Calculated properties

Calculations on a full inhibitor layer of acetylacetone (enol) (bound by Hacac + OH* → C5H7O2* + H2O) on native cobalt oxide, modelled as wurtzite CoO(0001) with 5.7 bridging OH/nm² (2.8 molecules per nm² in a 1.40 nm² surface cell) with r2SCAN+rVV10 yield a mean surface-adsorbate O-Co bond length of 2.08 angstrom, a Bader charge of the largest adsorbed moiety of a molecule, averaged over the molecules of -0.80 e and a dipole moment change per cell with respect to the uninhibited surface (positive end outward = positive) of 1.07 e Å.